Q: What does r2SCAN meta-GGA give for CeZr₂N₄ [No. 62]?
A: The formation energy per atom is -1.71 eV per atom.

Task: estimate the DFT (PBEsol) result for the (001) surface plane of Ti₄CuAu₃ [No. 99].
Answer: surface formation energy 1.62 J/m2

Task: estimate the r2SCAN+rVV10 result for Cs₃NaMg₄Te₄Cl₄ [No. 215].
Answer: hole self-trapping energy 0.72 eV and self-trapped hole (STH) level above Ev 1.70 eV

Q: What does r2SCAN meta-GGA give for Lu2Ge2O7 [P21]?
A: The calculated bandgap energy is 3.28 eV.

Q: What does r2SCAN meta-GGA give for RbAl₉Ti₂O₁₈ [No. 164]?
A: The average surface energy γ_avg of the Wulff particle is 0.31 J/m2, the Wulff area fraction of the main facet family is 83 % and the equilibrium crystal shape (ECS) elongation is 1.

Q: What does HSE06, as a correction to r2SCAN+rVV10 give for the (111) surface plane of Ba₂ZnTeO₆ [No. 225] (against: water) (remark: about 1.4 eV more on a face of like energy)?
A: The HSE06-calculated ionization energy (IE) is 5.77 eV and the HSE06 electron affinity is 3.06 eV.

Task: estimate the r2SCAN meta-GGA result for ScAg₃Hg₄ [No. 229].
Answer: formation energy per atom -0.03 eV per atom

Task: estimate the r2SCAN meta-GGA result for neutral V(Ga) in ZnIn₂Ga₄SnN₈ [No. 81] (remark: unsure).
Answer: total magnetic moment difference (cell with one vacancy minus perfect cell) 0.00 μ_B

Task: estimate the HSE06 hybrid DFT result for Li₃Ga₅N₆ [No. 8].
Answer: formation energy per atom -0.50 eV per atom

Task: estimate the HSE06 hybrid DFT result for YRhWO₆ [No. 33].
Answer: calculated smallest direct gap 2.49 eV

Task: estimate the r2SCAN meta-GGA result for the (211) surface plane of La₂BeB₇ [No. 100].
Answer: surface formation energy 1.67 J/m2

Task: estimate the r2SCAN meta-GGA result for an isolated Cu solute atom in Ta₃VC₄ [No. 166].
Answer: Cu solution enthalpy 1.99 eV, dissolution energy of copper at saturation 1.99 eV, Cu impurity relaxation volume Ω_rel 6.4 Å3 and solution enthalpy difference (at saturation minus from the element) 0.00 eV

Task: estimate the r2SCAN+rVV10 result for Sr₂MgF₆ [No. 139].
Answer: shear modulus 38 GPa and modulus of elasticity in tension 98 GPa

Task: estimate the r2SCAN meta-GGA result for the (010) surface plane of zinc metasilicate [No. 67].
Answer: surface formation energy 0.83 J/m2

Task: estimate the DFT-LDA result for NaSc₇Hf₂N₁₀ [No. 160].
Answer: ρ_calc 6.16 g/cc, energy relative to competing phases 40 meV atom⁻¹ and D(EF) 0.03 per eV per atom

Q: What does the study of a defect (r2SCAN+rVV10, against HSE06's band edges) give for Hᵢ in MgCdIn₂I₆ [No. 11]?
A: The defect formation energy at mid-gap under the most favorable growth conditions is 1.78 eV.

Q: What does r2SCAN+U give for Ni₃CoO₄ [No. 65]?
A: The ρ_calc is 6.69 g/cc and the energy relative to competing phases is 4 meV atom⁻¹.

Task: estimate the HSE06 hybrid DFT result for Ca₂LaYGa₂O₈ [No. 26].
Answer: calculated smallest direct gap 5.64 eV

Q: What does r2SCAN+rVV10 give for δ-Pd₂Al₃ [No. 164]?
A: The formation energy per atom is -0.79 eV per atom.

Task: estimate the r2SCAN+D4 result for the (102̄) surface plane of antimony selenide bromide [No. 11].
Answer: surface formation energy 0.14 J/m2

Task: estimate the r2SCAN meta-GGA result for NiPt [Fd-3m].
Answer: ρ_calc 15.85 g/cc, energy relative to competing phases 57 meV atom⁻¹, cohesive energy 5.24 eV per atom and D(EF) 0.94 per eV per atom

Q: What does HSE06 hybrid DFT give for Zn₅SbO₇F [No. 198]?
A: The magnetic moment is 0.00 μ_B/atom.

Task: estimate the r2SCAN meta-GGA result for BaAgPO₄ [No. 14].
Answer: formation energy per atom -2.40 eV per atom

Q: What does r2SCAN meta-GGA give for V₂₄CuB₃₅ [No. 38] (non-spin-polarized)?
A: The formation energy per atom is -0.80 eV per atom.

Task: estimate the RPBE result for the (0001) surface plane of ZrAl₄C₄ [No. 164].
Answer: Ead of N using RPBE 1.82 eV

Q: What does HSE06 hybrid DFT give for Hf3AsN3 [R3m]?
A: The calculated smallest direct gap is 0.88 eV.

Task: estimate the r2SCAN meta-GGA result for Be4MoN4 [P63mc].
Answer: magnetic moment 0.00 μ_B/atom

Task: estimate the r2SCAN+U result for MnFeTiSb2(PO4)6 [P1].
Answer: volume 12.7 Å3/atom

Task: estimate the DFT (PBEsol) result for Na₇O₂(PO₄) [No. 9].
Answer: formation energy per atom -1.76 eV per atom

Task: estimate the r2SCAN meta-GGA result for zinc tin diphosphide [No. 112].
Answer: ρ_calc 4.52 g/cc, energy relative to competing phases -25 meV atom⁻¹ and cohesive energy 3.14 eV per atom
In experiments on ZnSnP2 (chalcopyrite, I-42d), the density is 4.527 g/cm³ (X-ray).

Task: estimate the r2SCAN meta-GGA result for Mn2TaN3 [Cmc21].
Answer: formation energy per atom -0.88 eV per atom

Task: estimate the DFT (PBEsol) result for TaNbBC [Cmcm].
Answer: magnetic moment 0.00 μ_B/atom